Simulation summary

| crystal | space group | system | functional | remark | result |
|---|---|---|---|---|---|
| PdPt$_2$Ti$_2$ | P4/mbm, #127 | - | MACE-MPA-0 (machine-learned potential) | - | lowest zone-center optical phonon frequency (negative if imaginary) 60.42 cm⁻¹ |
| Cr2Co2C | C2/m | - | SevenNet-l3i5 (machine-learned potential) | - | mean atomic volume 10.2 A^3/atom |
| HfZrCu6 | Pmm2 | - | optB88-vdW | - | DOS within ~0.4 eV of E$_F$ 0.493 states/eV per atom |
| CaRhSiN | P4/nmm | neutral Si vacancy, 32-atom cell, from the pure elements | MACE-MPA-0 (machine-learned potential) | - | formation enthalpy 4.95 eV |
| AlAu$_5$Pd$_6$ (001) surface | Immm, #71 | 18.7 Å slab | HISS | - | DOS within ~0.2 eV of E$_F$ 0.186 states/eV per atom |
| Al$_2$Ni$_2$Ru$_3$Ti$_3$ (010) surface | Amm2, #38 | 6.2 Å slab | HSE06 | - | calculated band gap 0.00 eV |
| WAl4 | Cm | Mo substituting for W (10-fold site), 1 in 6 | LDA | - | DOS within ~0.4 eV of E$_F$ 0.336 states/eV per atom |
| Ca$_2$LaO$_6$Ta (010) surface | C2/m, #12 | 5.9 Å slab | r2SCAN | - | γ$_{surf}$ 0.97 J/m^2 |
| D022 TaAl3 | I4/mmm | Re substituting for Ta, 1 in 9 | WC | - | DOS within ~0.4 eV of E$_F$ 0.256 states/eV per atom |
| HfCoSi3 | Cmmm | (100) surface, 7.6 Å film | r2SCAN | - | mean nearest-neighbour (NN) spacing 2.320 angstrom; slab thickness d between the centres of the outermost atoms 6.089 angstrom; minimum interatomic distance 2.134 angstrom |
| Se$_6$Ti$_2$Zr | C2/m, #12 | - | r2SCAN+D3(BJ)-ATM | - | mean atomic volume 24.0 A^3/atom |
| Pt2PdNi6 | P42/mnm | - | r2SCAN | - | B$_0$ 209 GPa |
| Mg$_3$Zr | P6$_3$/mmc, #194 | $\mathrm{Vac_{Zr}}$ (q = 0), supercell of 24 atoms, under zirconium-rich conditions | rSCAN | doubtful: it includes the strain energy of another functional's geometry | formation enthalpy 1.01 eV |
| AlIn$_2$MnS$_8$Zn$_2$ | C2/m, #12 | - | HSE06 | - | net magnetic moment μ 0.29 μ_B/atom |
| rock-salt SnTe | Fm-3m | Fe substituting for Sn, 1 in 16 | r2SCAN | - | M$_{tot}$ per cell 4 Bohr magnetons; maximum local spin moment 3.473 Bohr magnetons |
| Ag$_2$SrTe$_2$ (11$\bar{2}$0) surface | P$\bar{3}$m1, #164 | 6.9 Å slab | HSE06 | - | calculated band gap 1.96 eV |